Task: estimate the BEEF-vdW on rescaled rev-vdW-DF2 geometries result for substitutional Ge on the Ni site 0.7 Å below the Ni-terminated δ-Ni₂Si(100) surface (Ge relaxes to an off-site position, axes chosen so that b < a < c) (remark: the same calculation in rev-vdW-DF2 missed its lab check on pure metals; reference state: a host atom moved far off its site).
Answer: segregation energy E_seg with respect to the same type of site at a depth of 3.8 Å (negative if this site is favoured) -1.53 eV

Task: estimate the HSE06-D3(BJ)//r²SCAN+rVV10 result for the reaction Ru(PhEt)(Et-chd·H)* + H2 → RuH(PhEt)* + Et-chd·H2 on methylated amorphous SiO2 (a model of SiOCH), with 2.8 Si-CH3 and 1.4 OH per nm², carrying the product of O-H* + Ru(PhEt)(Et-chd) → O-Ru(PhEt)(Et-chd·H)* (1.45 nm² surface unit cell) (remark: not checked against measurements; a higher saddle may lie on the way; a lower path may exist; an unconfirmed saddle; its electronic state is in doubt; one patch of a glass that a learned potential made; the slab may have a lower form).
Answer: energy barrier with respect to the adsorbed state 1.32 eV and E_TS relative to the separated reactants 1.25 eV

Task: estimate the r²SCAN on r²SCAN+rVV10 geometries result for 2H-MoSe₂ (P63/mmc) with a substitutional As_Se density of 6.7×10²⁰ cm⁻³ (2.08% of the Se sublattice) (bulk layered structure, periodically repeated neutral impurities, r2SCAN+rVV10 lattice of the pure host, spin-orbit coupling not included) (remark: the same calculation in HSE06 missed its lab check).
Answer: calculated doping-induced band gap change between the host-like band edges -0.054 eV

Task: estimate the ωB97X-D3(BJ) result for the saddle point for the gas-phase NbCl₅ + SiH(CH₃)₃ → NbHCl₄ + SiCl(CH₃)₃ ligand-exchange reaction (via the spin-singlet route).
Answer: abs(ν_imag) 164 cm^-1, additional inter-reactant Nb–Si bond distance 3.29 angstrom, Mayer bond order of the additional Nb–Si bond between the two reactants 0.18 and Hirshfeld charge of the first reactant fragment -0.08 e

Q: What does ωB97M-V//ωB97X-D3(BJ) give for gaseous CFBr2 (name: dibromofluoromethyl radical)?
A: The Br(4p) character of the attached electron's orbital at the anion's equilibrium geometry is 39 %, the C(2p) character of the attached electron's orbital at the anion's equilibrium geometry is 31 %, the C(2s) character of the attached electron's orbital at the anion's equilibrium geometry is 21 %, the F(2p) character of the attached electron's orbital at the anion's equilibrium geometry is 7 % and the r.m.s. radius of the attached electron's orbital in the geometry-optimised anion is 1.9 angstrom.

Task: estimate the rev-vdW-DF2 result for an adsorbed layer of fluorine atoms on the N termination of epsilon-TaN(101̄1) (1.12 nm² surface supercell) (remark: the surface itself rearranges).
Answer: Φ(θ = 14.3 nm⁻²) 6.59 eV and Δq_Bader per adsorbate (mean, negative for electron gain) at 14.3 nm⁻² -0.66 e

Q: What does harmonic transition-state theory on r²SCAN+rVV10//rev-vdW-DF2 give for HCl(ads) → Cl(ads) + H(ads) on Rh(111) with 4.0 Cl atoms per nm² preadsorbed (1.01 nm² surface supercell) (remark: the same calculation in rev-vdW-DF2 missed its lab check on clean surfaces' barriers; the saddle is mainly another motion than the bond's breaking; the slab's lower magnetic state isn't used)?
A: The log10 k_b (s⁻¹ per site, unit coverages) at 300 °C is 4.1.

Task: estimate the r²SCAN-D4//PBE0-D3(BJ) result for the gas-phase reaction Nb(NMe2)5 + H2O → Nb(NMe2)4(OH) + HNMe2 (remark: not checked against measurements; the reactants first form a complex; the barrier from the reactants' complex may be much higher).
Answer: single-step enthalpy barrier at 298 K from separated reactants -15.5 kJ/mol

Q: What does ωB97M-V//r²SCAN+rVV10 give for the reaction O-H* + Ru(tmm)(CO)3 → O-Ru(CO)3(tmm·H)* (Ru(tmm)(CO)3 = tricarbonyl(trimethylenemethane)ruthenium) at a full inhibitor layer of acetylacetone (enol) (bound by Hacac + OH* → C5H7O2* + H2O; 3.0 per nm²), less one molecule per cell, on hydroxylated ZrO₂(1̄11) in the monoclinic phase, with 4.5 bridging OH/nm² (1.33 nm² surface unit cell) (remark: not checked against measurements; the reference layer relaxed to a lower form)?
A: The E_TS relative to the separated reactants is 1.07 eV, the energy barrier with respect to the adsorbed state is 1.75 eV, the increase in TS energy caused by the inhibitor, relative to the uninhibited surface, each at its best site is 0.63 eV and the ΔE_rxn (separated reactants → adsorbed products) is 0.13 eV.

Q: What does DFT (LDA) give for wurtzite-phase GaN (stress-free, uniform polarization reversal through the layered hexagonal structure) (remark: the same calculation in r2SCAN+rVV10 missed its lab check; real films switch at far lower fields)?
A: The ideal coercive field from the steepest point of the switching energy profile, forward is 41.2 MV/cm and the E_c (intrinsic, max. path slope, backward) is 41.3 MV/cm.

Q: What does r²SCAN-D4//ωB97X-D3(BJ) give for the gas-phase dissociative electron attachment e⁻ + SiMe2(OEt) → SiMe2⁻ + OEt (remark: not checked against measurements; a structure keeps a stray imaginary mode)?
A: The thermochemical threshold E_th(0 K) is 3.17 eV.

Task: estimate the PBE0-D3(BJ)/SMD//B3LYP-D4 result for the hydrolytic cleavage of the Si–O bond in aqueous SiF₃-OH (in neat water with 3 additional explicit waters, associative route) (remark: this method missed its lab check).
Answer: overall free-energy barrier ΔG‡ (25 °C, largest climb from the reactants or any earlier minimum) 23.0 kJ/mol and log10(k_Eyring/s⁻¹) per bond at 25 °C in pure water 8.8

Q: What does r²SCAN with a full core hole give for an O atom (of a hydroxyl; neighbours Zn at 1.97 Å (which has 4 O), Zn at 2.05 Å (4 O), In at 2.23 Å (6 O); H at 0.988 Å; 0.99 Å from the defect) at interstitial H (charge +1; as a hydroxyl; nearest metals In at 2.3 Å, Zn at 2.4 Å, Zn at 2.4 Å, Ga at 2.7 Å and In at 2.8 Å) in a-InGaZnO₄ model prepared by cooling at 3 K/ps (spectral broadening 1 eV, measured ZnO peak used as the energy calibration standard) (remark: not checked against measurements; a learned potential made the glass; includes a lasting rearrangement of the glass)?
A: The O K-edge XANES peak height (absolute cross section, peak 1 of 2) is 1.16 Mb and the O K-edge XAS peak cross-section (peak 2 of 2) is 1.15 Mb.

Task: estimate the optB88-vdW//r²SCAN+rVV10 result for the reaction RuO4 → RuO3* + O* at a full inhibitor layer of benzotriazole (bound by benzotriazole → C6H4N3* + ½ H2; 4.7 per nm²), less one molecule per cell, on pristine Cu(111) (1.48 nm² surface unit cell) (remark: not checked against measurements; from a constrained structure, not a true saddle; its electronic state is in doubt; the inhibitors move aside, over an unknown barrier; the top may be a constrained point on the way into the layer).
Answer: E_TS relative to the separated reactants -0.45 eV and increase in TS energy caused by the inhibitor, relative to the uninhibited surface, each at its best site 1.44 eV

Q: What does rev-vdW-DF2 give for Al(CH₃)₂Cl on Al-terminated RuAl(100) (remark: this method missed its lab check on binding energies)?
A: The Gibbs adsorption energy within the harmonic approximation at 200 °C and 10 Pa is -0.33 eV, the Gibbs adsorption energy within the harmonic approximation at 300 °C and 10 Pa is -0.04 eV and the Gibbs adsorption energy within the harmonic approximation at 400 °C and 10 Pa is 0.25 eV.

Task: estimate the HSE06 on r²SCAN geometries result for an O atom (bonded to 3 In; 3.17 Å from the defect) at an O vacancy (charge 0; the missing O was bonded to 2 In and 2 Zn; nearest metals Zn at 1.8 Å, In at 1.9 Å, Zn at 2.2 Å, In at 2.5 Å and In at 2.9 Å) in amorphous In-Ga-Zn-O (In:Ga:Zn = 2:1:2) (remark: such values missed their lab check; a learned potential made the glass; it may ionize in a larger cell).
Answer: ¹⁷O QCC (C_Q) 5.08 MHz

Q: What does DFT-PBEsol give for randomly distributed substitutional Si on Ti sites in cubic titanium nitride (TiN) (No. 225) (c = 12.0/100 per lattice site, or 24% relative to Ti sites only)?
A: The minimum interatomic distance r_min for Si-Si pairs is 2.79 angstrom, the closest Si···Ti contact is 2.80 angstrom, the closest Si···N contact is 1.80 angstrom, the minimum interatomic distance r_min for Ti-Ti pairs is 2.71 angstrom, the closest Ti···N contact is 1.98 angstrom and the minimum interatomic distance r_min for N-N pairs is 2.52 angstrom.

Task: estimate the LC-ωPBE-D3(BJ)/SMD//B3LYP-D4 result for the aqueous cleavage of the Si-Si bond of Si(OH)3-SiH3 (a cluster model of silicon) by water (3 further explicit waters, in pure water, associative path) (remark: this method missed its lab check).
Answer: overall free-energy barrier ΔG‡ (25 °C, largest climb from the reactants or any earlier minimum) 112.4 kJ/mol and log10(k_Eyring/s⁻¹) per bond at 25 °C in pure water -6.9

Q: What does harmonic transition-state theory on optB88-vdW//rev-vdW-DF2 give for the reaction HCl* + O* → OH* + Cl* on Mo/Si-terminated tetragonal MoSi2(110) (remark: the same calculation in rev-vdW-DF2 missed its lab check on barriers; the saddle has no imaginary mode on a rigid slab)?
A: The log₁₀(k_1/s⁻¹), forward step, per site with θ = 1 for each adsorbed reactant, T = 200 °C is 10.1, the log₁₀(k_1/s⁻¹), forward step, per site with θ = 1 for each adsorbed reactant, T = 300 °C is 10.4, the log₁₀(k_1/s⁻¹), forward step, per site with θ = 1 for each adsorbed reactant, T = 400 °C is 10.6 and the log10 k_b (s⁻¹ per site, unit coverages) at 300 °C is 4.9.

Task: estimate the B2GP-PLYP-D3(BJ)//ωB97X-D3(BJ) result for gaseous NbF2 (name: niobium difluoride) (remark: not checked against measurements).
Answer: VIE 8.20 eV, AIE 8.08 eV, electron affinity (vertical) 0.95 eV, EA_ad 1.00 eV and vertical electron detachment energy of the anion 1.04 eV

Task: estimate the r²SCAN+rVV10 result for CO adsorbed on a bare AlN(101̄0) slab (molecular adsorbate, areal density 1.08 nm⁻²).
Answer: Q_Bader(adsorbate), net -0.18 e and vacuum level shift ΔE_vac due to adsorption -0.13 eV

Q: What does DFT-PBEsol give for monolayer NbOBr₂ (NbOI₂ type) (at +4% strain along the metal-oxygen chain axis with the other axis held, in a form with no polar shift, on the polar form's lattice) (remark: not checked against measurements)?
A: The E_rel (reference: polar structure) is 310.82 meV per 8-atom cell.

Task: estimate the rev-vdW-DF2 result for the reaction AlH2(acac)* → AlH(acac)* + H* on Al/Rh-terminated RhAl(110) (acac: acetylacetonate) (remark: this method missed its lab check).
Answer: E_a from the adsorbed reactant 0.04 eV and apparent activation barrier, referenced to the gas-phase reactant -3.16 eV

Q: What does HSE06 + Boltzmann transport with a constant mean free path give for HfSb (P213) (r2SCAN structure) (remark: not checked against measurements)?
A: The [ρ(B) − ρ(0)]/ρ(0) (orbital, B ⊥ J, mean of three axes, Bλ = 100 T nm) is 0.79 %, the [ρ(B) − ρ(0)]/ρ(0) (orbital, B ⊥ J, mean of three axes, Bλ = 1000 T nm) is 26 %, the three-axis-averaged longitudinal orbital magnetoresistance at Bλ = 100 T·nm is 0.21 % and the three-axis-averaged longitudinal orbital magnetoresistance at Bλ = 1000 T·nm is 5.3 %.

Task: estimate the rev-vdW-DF2//r²SCAN+rVV10 result for the etch step (*Si)SiH2(OH) + HCl(g) → *SiH + SiH2Cl(OH)(g) (HCl breaking the last Si-Si back bond) on Si(111), with one H on each top Si atom (1.15 nm² cell) (remark: not checked against measurements).
Answer: adsorption energy ΔE_ads of the unreacted species (more negative = more strongly bound) -0.32 eV, ΔE (separated reactants → separated products) -0.69 eV, reaction energy from separated reactants to adsorbed products -0.94 eV and energy required to desorb the volatile reaction product 0.25 eV

Task: estimate the DLPNO-CCSD(T)/CBS//B3LYP-D4 plus ωB97M-V/SMD solvation with no outer waters result for the aqueous equilibrium [AgI(H2O)] + I⁻ ⇌ [AgI2]⁻ + H2O (remark: the same calculation in ωB97M-V/SMD missed its lab check; the method's mean absolute error on like measurements is 9.5 log units).
Answer: log stability constant (log₁₀ K) at 25 °C 10.8

Q: What does DFT-PBEsol give for the band of the bend of OH bonded to two Al (the highest in wavenumber of 3 such; 6 modes per cell) at the reacting site before the step O-H* + HfCl4 → O-HfCl3* + HCl on hydroxylated α-Al₂O₃(0001) slab bearing 15.3 bridging OH per square nanometer of surface (1.4 nm² supercell) (remark: not checked against measurements; rough, from few k-points)?
A: The infrared intensity per cell, sum of the two in-plane polarizations is 990 km/mol.

Q: What does r²SCAN+rVV10 give for the etch step (*N)3Si(NH2) + HF(g) → (*N)3SiF + NH3(g) (HF replacing NH2) on amorphous Si3N4 with 4.3 NH2 and 4.3 NH per nm² (at the Si that starts bonded to N at 1.73, N at 1.73, N at 1.79 and N at 1.79 Å, whose 1.73 Å bond breaks, 1.16 nm² cell) (remark: not checked against measurements; its edge-sharing tetrahedra may be unusually reactive; one patch of a glass that a learned potential made; one site of one small amorphous model; the surface is metastable, as it has a lower form)?
A: The ΔE (separated reactants → separated products) is -1.07 eV, the reaction energy from separated reactants to adsorbed products is -1.58 eV and the energy required to desorb the volatile reaction product is 0.51 eV.

Task: estimate the transition-state theory on optB88-vdW//r²SCAN+rVV10 result for the reaction MoO2Cl2 → MoOCl2* + O* at a full inhibitor layer of butylamine (bound by BuNH2 → C4H10N* + ½ H2; 5.9 per nm²), less one molecule per cell, on pristine Mo(110) (1.54 nm² slab cell, gas phase at 10 Pa) (remark: not checked against measurements; from a constrained structure, not a true saddle; the top may be a constrained point on the way into the layer; with estimated vibrations).
Answer: log10 of the reaction probability at 400 °C -0.2

Task: estimate the PBEsol on r²SCAN geometries result for hafnium vacancy (V_Hf) diffusion in hexagonal hafnium diboride (HfB₂) (No. 191) (host-atom diffusion) (remark: not checked against measurements; activation energies built on it missed their lab check).
Answer: barrier to migration parallel to the (001) plane 6.75 eV and upper bound on the migration barrier for three-dimensional diffusion 9.06 eV

Task: estimate the DFT-r2SCAN result for molybdenum diffusing by the vacancy mechanism in tetragonal tungsten disilicide (WSi₂) (No. 139) (substitutional on the W site, paired with V_W) (remark: a structure wasn't relaxed in its final electronic state).
Answer: Bader atomic charge of molybdenum in the transition-state configuration 0.18 e, Mo magnetic moment at the saddle point 0.0 μ_B, saddle-point relaxation volume 8.4 Å³, shortest Mo-Si interatomic distance at the saddle point 2.47 angstrom and shortest Mo-W interatomic distance at the saddle point 3.17 angstrom

Q: What does transition-state theory on rev-vdW-DF2//r²SCAN+rVV10 give for the reaction RuCp2 → C10H9Ru* + H* (by C-H scission; RuCp2 = bis(cyclopentadienyl)ruthenium) at a full inhibitor layer of aniline (bound by aniline → C6H6N* + ½ H2; 1.9 per nm²) on bare Ru(0001) (1.57 nm² cell, gas at 10 Pa) (remark: not checked against measurements; with estimated vibrations)?
A: The Arrhenius activation energy at 250 °C, relative to the adsorbed state is 0.29 eV, the log10 of the forward rate constant from the adsorbed state (s⁻¹) at 250 °C is 9.3, the base-10 logarithm of the reverse rate coefficient in s⁻¹ at 250 °C is 6.0 and the log10 of the reaction probability at 250 °C is -0.8.